Computed values

DFT-PBEsol run on tetragonal intermetallic TaCu5 [P4/mmm] finished: reflectance at 589 nm = 71.69 %, real refractive index (589 nm) = 1.603, absorption index k at 589 nm = 3.984, absorption index k at 193 nm = 2.159
DFT-PBEsol run on rhombohedral intermetallic MgY2Ni9 [R3m], under biaxial strain of +1.5% in the (10-10) plane finished: electronic density of states near the Fermi level (within about 0.4 eV) = 1.038 states/eV per atom, spin polarization near the Fermi level = -16.07 %, maximum spin magnetic moment on a single atom = 0.217 Bohr magnetons, E_strained − E_unstrained = 4.576 meV per atom, mean in-plane stress (negative in compression) = 3.527 GPa
DFT-PBEsol run on NiAuSn6 [R-3] finished: E_form = -0.11 eV per atom
DFT-PBEsol run on tetragonal ZnMg4SeTe4 [I-4m2] finished: softest optical mode frequency at q = 0 (negative if unstable) = 35.14 cm⁻¹
SevenNet-0+D3(BJ) (machine-learned potential) run on trigonal Sr3In3Ge2TaO14 [P321] (remark: without LO-TO splitting) finished: highest Γ-point phonon frequency = 745 cm⁻¹
PBEsol+DMFT run on Ni3Al [I4/mmm] finished: largest paramagnetic-state d-shell local moment at long times = 0.204 Bohr magnetons, max. d-shell μ_inst = 1.012 Bohr magnetons, quasiparticle mass enhancement = 1.645
DFT-HSE06 run on tetragonal La2Mg2Sb2C [I4/mmm] finished: C33 = 101.1 GPa, C44 = 27.52 GPa, Poisson's ratio (Voigt–Reuss–Hill average) = 0.224, polycrystalline longitudinal elastic wave velocity v_l = 4.488 km/s, v_t (polycrystal) = 2.677 km/s, θ_D from the mean sound velocity = 301.4 K
DFT (LDA) run on monoclinic ScAsRu2O6 [C2/m] finished: calculated bandgap energy = 0.00 eV
WC run on orthorhombic intermetallic SrPd2In [Pmma] finished: calculated bandgap energy = 0.00 eV
r2SCAN+rVV10 run on trigonal VMo2Se2Te4 [P3m1] finished: a = 3.484 Å, lattice constant c = 21.22 Å, D_calc = 6.783 g/cm^3, average distance from each atom to its closest neighbor = 2.655 Å
SCAN run on BeZnPb2As4 [I-42m] finished: average volume per atom = 24.7 Å³/atom
PET-OMat-S (machine-learned potential) run on monoclinic intermetallic Ta3RhCo4Ir4 [P2/m] finished: average volume per atom = 13.8 Å³/atom
DFT-PBEsol run on rhombohedral KO3I finished: calculated minimum direct band gap = 1.680 eV [lab value: KO3I (P1): optical gap 4.02 eV (single crystal, 298 K, optical absorption edge)]
DFT-PBEsol run on rhombohedral magnesium iridium zinc oxide Mg2IrZnO6 [R3], shear strain of +3% between the [11-20] and [0001] directions finished: electronic density of states near the Fermi level (within about 0.2 eV) = 0.698 states/eV per atom, E_strained − E_unstrained = 1.372 meV per atom, shearing stress (τ) = 1.372 GPa
PET-MAD-S 1.6 (machine-learned potential) run on cubic indium tin sulfide In4SnS4 [Pa-3] finished: average volume per atom = 27.3 Å³/atom
HSE06@PBE run on monoclinic Al4Ga2Sb5As [Cm] finished: calculated minimum direct band gap = 1.065 eV
PBE0 run on orthorhombic GeClF3 [Cmc2_1], P = 4 GPa finished: calculated bandgap energy = 6.95 eV
B3LYP run on SrPb2SnTe3S [Pm], -1% uniaxial strain along [100] finished: calculated minimum direct band gap = 1.774 eV
DFT-PBEsol run on AgAuN2O6 [P2], at 8 GPa (remark: doubtful) finished: harmonic mean of the directional hole effective masses = 1.308 m_0
PET-OMat-S (machine-learned potential) run on FePb4 [P4/mcc], on the lattice of FeSn4 (remark: doubtful: it relaxed to a cell whose proportions differ from the given one's by over 8%) finished: C44 = 26.40 GPa, Poisson's ratio (Voigt–Reuss–Hill average) = 0.348, polycrystalline longitudinal elastic wave velocity v_l = 3.014 km/s, v_t (polycrystal) = 1.454 km/s, θ_D from the mean sound velocity = 169.4 K
DFT-PBEsol run on MgY2HfO6 [R3] finished: median of the optical transition energies = 8.873 eV
DFT-PBEsol run on orthorhombic cesium neptunium silver sulfide CsNpAgS3 [Cmcm], under biaxial strain of +3.6% in the (001) plane finished: magnetic moment per atom = 0.50 Bohr magnetons per atom
DFT (LDA) run on monoclinic K3AsP2 [C2/c] finished: average volume per atom = 30.1 Å³/atom
DFT-PBEsol run on hexagonal uranium arsenide (UAs) [P6_3/mmc], starting from the wurtzite structure finished: D_calc = 8.951 g/cm^3, average distance from each atom to its closest neighbor = 2.800 Å, a = 4.849 Å, lattice constant c = 5.702 Å, shortest U nearest-neighbor distance = 2.800 Å [lab value: UAs (NaCl type, Fm-3m): density 10.81 g/cm³]